- 3C-carborundum, Re$_\text{C}$, charge +1, 2 unpaired electrons, Re relaxed off the site: r2SCAN meta-GGA off-centre shift of rhenium relative to the lattice site 0.96 Å